First-principles data

compound; symmetry; theory; remark; ΔE_mix vs. C2/m Al2Te2S3 and C2/m Al2Se2S3 [meV/atom]
Al2S3SeTe; Cm, No. 8; LDA; doubtful: it includes the strain energy of another functional's geometry; -3.145